Calculated properties

Within r²SCAN+rVV10, the band of the Si-O stretch of O bonded to Ir and Si (mixed with the rock of CH2 bonded to two C; 2 modes per cell) at the reacting site after the step O-H* + Ir(EtCp)(cod) → O-Ir(cod)* + EtCpH (cod = 1,5-cyclooctadiene) on (101) surface of α-cristobalite SiO2 with 4.9 Q³ silanols/nm² (1.6 nm² cell) (remark: not checked against measurements; the product may have lower forms) is found to have an infrared intensity per cell for polarization perpendicular to the surface of 130 km/mol.